Mn2VLa in P2/c, No. 13 was studied in r²SCAN, where its maximum local magnetic moment equals 3.80 μ_B, its net magnetization equals 0.04 T and its magnitude of the spin polarisation P at the Fermi energy equals 23 %.
Within r²SCAN, FeBaTe3 in Pca2_1, No. 29 is found to have a maximum local magnetic moment of 3.34 μ_B, a net magnetization of 0.00 T, a magnitude of the spin polarisation P at the Fermi energy of 0.00 % and a min(E_non-FM) − EFM of -145 meV per magnetic atom.
Within r²SCAN, GaCo5Fe2 in P4/mmm, No. 123 is found to have a maximum local magnetic moment of 3.03 μ_B, a net magnetization of 1.86 T, a magnitude of the spin polarisation P at the Fermi energy of 46 % and a min(E_non-FM) − EFM of 182 meV per magnetic atom.
V2Hf3O8 in P2/c, No. 13 was studied in r²SCAN, where its maximum local magnetic moment equals 2.01 μ_B, its net magnetization equals 0.00 T and its min(E_non-FM) − EFM equals -387 meV per magnetic atom.
Within r2SCAN+U, Ni2Rh2O5 in R-3m is found to have a maximum local magnetic moment of 1.66 μ_B, a net magnetization of 0.00 T and a min(E_non-FM) − EFM of -50 meV per magnetic atom.
Within r2SCAN+U, VFeMgO4 in Imma, No. 74 is found to have a maximum local magnetic moment of 3.76 μ_B, a net magnetization of 0.48 T and a min(E_non-FM) − EFM of -138 meV per magnetic atom.
Within r²SCAN, Ga2Ni2Cr in Pmma, No. 51 is found to have a maximum local magnetic moment of 3.16 μ_B, a net magnetization of 0.00 T, a magnitude of the spin polarisation P at the Fermi energy of 0.00 % and a min(E_non-FM) − EFM of -406 meV per magnetic atom.
Within r²SCAN, Cu3RuMnAs in P3m1, No. 156 is found to have a maximum local magnetic moment of 3.81 μ_B, a net magnetization of 0.63 T, a magnitude of the spin polarisation P at the Fermi energy of 3 % and a min(E_non-FM) − EFM of 6 meV per magnetic atom.
Cu3GdO3 in P2/c, No. 13 was studied in r2SCAN+rVV10 (remark: the magnetic order is undecided), where its maximum local magnetic moment equals 6.85 μ_B, its net magnetization equals 0.00 T and its min(E_non-FM) − EFM equals -4 meV per magnetic atom.
Within r2SCAN+U, SrZnNiO3 in C2/m is found to have a maximum local magnetic moment of 1.63 μ_B, a net magnetization of 0.00 T and a min(E_non-FM) − EFM of -12 meV per magnetic atom.
Ti2Sb in I4/mmm was studied in r²SCAN, where its maximum local magnetic moment equals 0.62 μ_B, its net magnetization equals 0.00 T, its magnitude of the spin polarisation P at the Fermi energy equals 0.00 % and its min(E_non-FM) − EFM equals -15 meV per magnetic atom.
Within r2SCAN+U+rVV10, VSn2O6 in P4_2/mnm, No. 136 is found to have a maximum local magnetic moment of 0.82 μ_B, a net magnetization of 0.00 T and a min(E_non-FM) − EFM of -5 meV per magnetic atom.
Co2NiB in Pnma was studied in r²SCAN, where its maximum local magnetic moment equals 1.56 μ_B, its net magnetization equals 1.03 T, its magnitude of the spin polarisation P at the Fermi energy equals 59 % and its min(E_non-FM) − EFM equals 15 meV per magnetic atom.
Within r²SCAN, PdCa2As in Amm2, No. 38 (remark: the magnetic order is undecided) is found to have a maximum local magnetic moment of 0.04 μ_B, a net magnetization of 0.05 T and a magnitude of the spin polarisation P at the Fermi energy of 10 %.
Within r2SCAN+U, ZnNiTiO9P2 in Pnma, No. 62 (remark: the magnetic order is undecided) is found to have a maximum local magnetic moment of 1.71 μ_B, a net magnetization of 0.14 T and a min(E_non-FM) − EFM of 0.0 meV per magnetic atom.
VRu2O5 in Pm, No. 6 was studied in r2SCAN+U, where its maximum local magnetic moment equals 1.16 μ_B, its net magnetization equals 0.00 T and its magnitude of the spin polarisation P at the Fermi energy equals 0.00 %.
Cr3SbO6 in R-3, No. 148 was studied in r2SCAN+U+rVV10, where its maximum local magnetic moment equals 2.41 μ_B, its net magnetization equals 0.00 T and its min(E_non-FM) − EFM equals -62.5 meV per magnetic atom.
Within r2SCAN+U, K2Fe5Ge6O22H3 in P3, No. 143 (remark: the magnetic order is undecided) is found to have a maximum local magnetic moment of 4.05 μ_B, a net magnetization of 0.15 T and a min(E_non-FM) − EFM of -130 meV per magnetic atom.
Within r2SCAN+U, NiIn3O6 in Pa-3 is found to have a maximum local magnetic moment of 1.72 μ_B, a net magnetization of 0.00 T and a min(E_non-FM) − EFM of -1 meV per magnetic atom.
Within r²SCAN, TiCu2 in I4/mmm is found to have a maximum local magnetic moment of 0.51 μ_B, a net magnetization of 0.00 T, a magnitude of the spin polarisation P at the Fermi energy of 0.00 % and a min(E_non-FM) − EFM of -13.3 meV per magnetic atom.
Tc3AlCu3LaO12 in R-3, No. 148 was studied in r2SCAN+U, where its maximum local magnetic moment equals 1.58 μ_B, its net magnetization equals 0.00 T and its min(E_non-FM) − EFM equals -156 meV per magnetic atom.
Within r²SCAN, Mn2Tc3C in P4_132, No. 213 is found to have a maximum local magnetic moment of 3.36 μ_B, a net magnetization of 0.00 T, a magnitude of the spin polarisation P at the Fermi energy of 0.00 % and a min(E_non-FM) − EFM of -252 meV per magnetic atom.
Within r2SCAN+U+rVV10, Fe3O3(OH)3·H2O in P2_1, No. 4 is found to have a maximum local magnetic moment of 3.93 μ_B, a net magnetization of 0.00 T and a min(E_non-FM) − EFM of -174 meV per magnetic atom.
Ga2Ir2Mn4C in P4/mmm, No. 123 was studied in r²SCAN, where its maximum local magnetic moment equals 3.26 μ_B, its net magnetization equals 0.00 T, its magnitude of the spin polarisation P at the Fermi energy equals 0.00 % and its min(E_non-FM) − EFM equals -23.5 meV per magnetic atom.
Within r²SCAN, Ba3V4Ag3 in C2/m (remark: the magnetic order is undecided) is found to have a maximum local magnetic moment of 1.64 μ_B, a net magnetization of 0.15 T and a magnitude of the spin polarisation P at the Fermi energy of 8 %.
Within r²SCAN, Cr7PdGa4 in P4/mmm is found to have a maximum local magnetic moment of 2.79 μ_B, a net magnetization of 0.00 T and a magnitude of the spin polarisation P at the Fermi energy of 0.00 %.
Within r²SCAN, In5V3Sr in Ibca, No. 73 is found to have a maximum local magnetic moment of 1.79 μ_B, a net magnetization of 0.01 T and a magnitude of the spin polarisation P at the Fermi energy of 0.00 %.
Within r2SCAN+rVV10, RuNbInS5 in P1, No. 1 is found to have a maximum local magnetic moment of 0.08 μ_B, a net magnetization of 0.00 T and a magnitude of the spin polarisation P at the Fermi energy of 0.00 %.
VScCoS4 in P4_122, No. 91 was studied in r2SCAN+rVV10, where its maximum local magnetic moment equals 1.66 μ_B, its net magnetization equals 0.27 T, its magnitude of the spin polarisation P at the Fermi energy equals 100 % and its min(E_non-FM) − EFM equals 4 meV per magnetic atom.
Within r²SCAN, Pt3NiCoMo2 in Imm2, No. 44 (remark: the magnetic order is undecided) is found to have a maximum local magnetic moment of 2.17 μ_B, a net magnetization of 0.36 T, a magnitude of the spin polarisation P at the Fermi energy of 26 % and a min(E_non-FM) − EFM of 8 meV per magnetic atom.
V2RuO7 in P2_1/c, No. 14 was studied in r2SCAN+rVV10, where its maximum local magnetic moment equals 0.85 μ_B, its net magnetization equals 0.00 T and its min(E_non-FM) − EFM equals -65 meV per magnetic atom.
Sr2N2S in P4_2/mmc, No. 131 was studied in r²SCAN, where its maximum local magnetic moment equals 0.27 μ_B, its net magnetization equals 0.00 T and its min(E_non-FM) − EFM equals -116 meV per magnetic atom.